DFT results

formula  symmetry  system  theory  remark  result
Zn2SeS  P-4m2  -  HSE06  -  theoretical E_gap 2.68 eV
zircon-type ScAsO₄  -  V_O⁰ defect  r2SCAN with the RPA's correction  -  RPA-corrected oxygen vacancy formation energy 2.97 eV
KPt₂  #227  -  r2SCAN  -  formation energy -0.28 eV/atom
NiPb2Bi2  P4bm  (100) surface, no spin  r2SCAN  -  surface energy 0.26 J m-2
CuCoO₂ delafossite  -  no spin  r2SCAN+U  -  formation energy -1.06 eV/atom
MnAu3Sn4  Cmce  -  r2SCAN  -  crystal density 10.37 g/cc; energy relative to competing phases 60 meV atom⁻¹; atomization energy per atom 3.42 eV/atom; electronic DOS g(E_F) 0.37 per eV per atom
YSi₄  #164  -  r2SCAN  -  crystal density 3.24 g/cc; atomization energy per atom 4.82 eV/atom; electronic DOS g(E_F) 0.313 per eV per atom
MnPt₂Cu  #123  -  r2SCAN  -  largest local moment 4.03 μB; μ_0M_s 0.00 T; unsigned degree of spin polarisation at E_F 0.00 %; ferromagnetic stabilization energy relative to the lowest competing magnetic order -32 meV per magnetic atom
PbPtSnO6  P42nm  (210) surface  r2SCAN+rVV10  may be polar  surface energy 1.67 J m-2
Ni₂Pd₂Pt₅  #139  (109) face  r2SCAN  -  workfunction 5.28 eV
Sr₅LaAlHf₃Ge₂O₁₈  #11  (001) face, against: GaN  HSE06, as a correction to r2SCAN  from the mean of two faces 1.3 eV apart; about 0.3 eV more on a face of like energy  HSE06 ionization potential 5.54 eV; E_vac − E_C (HSE06) -0.44 eV
Cd₆ZnSb₂Te₄  #15  (001) face  r2SCAN+rVV10  -  surface energy 0.42 J m-2
Bi₄O₇  #2  -  r2SCAN  -  crystal density 9.15 g/cc; energy relative to competing phases -13 meV atom⁻¹; atomization energy per atom 3.83 eV/atom
Ba₂₃PbSb₈(BO₃)₈  #156  -  r2SCAN  -  K_0 47 GPa
Mg₂₇Cd₈SnTe₃₆  #6  -  HSEsol  -  net magnetic moment μ 0.00 μ_B/atom
KNa₂VO₄  #121  -  r2SCAN  -  modulus of rigidity 20 GPa; elastic modulus (E) 53 GPa
VSbO₅  #15  (100) face  r2SCAN  -  surface energy 0.75 J m-2
MnCo₃Al₄  #166  -  r2SCAN  -  average volume per atom 12.1 A^3/atom
TiAlGe  P4/nmm  -  r2SCAN  -  formation energy -0.45 eV/atom
La₂Si₂O₇  #11  -  r2SCAN  -  modulus of rigidity 43 GPa; elastic modulus (E) 113 GPa
NiGeO₃  #148  -  r2SCAN+U  -  largest local moment 1.70 μB; μ_0M_s 0.00 T; ferromagnetic stabilization energy relative to the lowest competing magnetic order -3 meV per magnetic atom
SrV2O6  Pnma  -  r2SCAN  -  crystal density 4.22 g/cc; energy relative to competing phases -3 meV atom⁻¹; atomization energy per atom 5.95 eV/atom
FrTh2As3  P-3m1  -  r2SCAN+rVV10  -  net magnetic moment μ 0.00 μ_B/atom
BeZn2  I4/mcm  -  r2SCAN  -  crystal density 6.21 g/cc; energy relative to competing phases 124 meV atom⁻¹; atomization energy per atom 2.12 eV/atom; electronic DOS g(E_F) 0.24 per eV per atom
Cs2Mo3Re3Sb3Se3  P-6  -  HSE06  -  theoretical smallest valence-to-conduction band separation at the same k-point 0.91 eV
Fe₆CoZn  #123  -  r2SCAN  -  modulus of rigidity 62 GPa; elastic modulus (E) 166 GPa
Mg₈Ni₇Ru₂Rh₇In₈  #115  -  r2SCAN  -  average volume per atom 15.1 A^3/atom
GeTa₂O₆  #9  -  r2SCAN+rVV10  -  net magnetic moment μ 0.00 μ_B/atom
Er₄Os₇Ge₆  #229  (111) face  RPBE  -  RPBE molecular adsorption energy of N₂ -0.35 eV
OsSeS  Pca21  (111) surface  r2SCAN  -  surface energy 1.54 J m-2
Mn2RuIr3  P4/mmm  (102) surface  r2SCAN  -  surface energy 2.64 J m-2
delafossite AgAlO₂  #166  (01-12) face, slab: large  the study of adsorption in HSE06+D4 (starting from r2SCAN+rVV10's structures)  -  energy of adsorption of CO from the D4-corrected HSE06 hybrid functional -0.40 eV